First-principles data

DFT-r2SCAN gives a free-standing 1.91 nm thick (001) film of RhSi [Pnma] (24 atomic layers, both faces Si-terminated and cut 0.93 Å above the next Rh layer) (remark: this method missed its lab check on elements' work functions) a work function of 4.80 eV.